{"formula": "γ-Si3N4", "xc": "WC", "remark": "doubtful: it includes the strain energy of another functional's geometry", "ΔE relative to P63/m [meV atom⁻¹]": 91.30}